RuH2(PF3)4 adsorbed on Al-terminated RuAl(100) / rev-vdW-DF2 (remark: some starts fell apart, so it may be short-lived) / maximum Ru–P bond distance in the adsorbate: 2.26 Å / maximum F–P bond distance in the adsorbate: 1.58 Å / maximum Ru–H bond distance in the adsorbate: 1.72 Å